{"formula": "N at the Σ17 (530)[001] symmetric tilt boundary in bcc W", "case": "0.88 nm² per solute atom", "xc": "r²SCAN", "remark": "this method missed its lab check", "solute trapping energy at the most stable trap site relative to an interstitial site in bulk W, negative if trapped [eV]": -2.59}